Computed values

[r2SCAN] LaCoSb2 [P4/nmm]: magnetization M = 0.00 μB/atom
[r²SCANh] Li3Nb7O19 [P6_3/m]: magnetization M = 0.00 μB/atom